Calculated properties

Within r2SCAN with HSE06 band edges, V_O in MgTeO4 (space group P2/c) (Wyckoff position 4g (0.24, 0.12, 0.59), in equilibrium with the host's decomposition products) (remark: further charges may be stable) is found to have a formation energy at the VBM for charge state +2 of -1.30 eV, a formation energy at the VBM for charge state +1 of -0.29 eV and a formation energy at the VBM for charge state 0 of 1.12 eV.
Within r2SCAN+rVV10, a (101) slab of rubidium tin telluride Rb2SnTe5 (space group I4/mcm) (top layer a half-occupied layer of RbTe, then Te) is found to have a tensile surface stress τ averaged over in-plane directions of 0.2 N/m.
Within r2SCAN with HSE06 band edges, V_O in brookite titania (space group Pbca) (crystallographic site 8c, frac. coords. [0.18, 0.51, 0.35]) (remark: further charges may be stable) is found to have a (+/2+) charge transition level above the VBM of 3.85 eV, a (+/2+) charge transition level below the CBM of 0.02 eV, a (0/+) charge transition level above the VBM of 3.86 eV and a (0/+) charge transition level below the CBM of 0.01 eV.
H_i in magnesium zinc nitride Mg2ZnN2 (space group I4/mmm) (at the allowed chemical potentials that minimize its formation energy) was studied in r2SCAN with HSE06 band edges, where its defect formation energy with EF halfway between the VBM and CBM equals 0.56 eV.